First-principles data

Crystal  Space group  Theory  Shear modulus [GPa]  Tensile modulus [GPa]
SrPb3OSe3  #123  r2SCAN+rVV10  31  78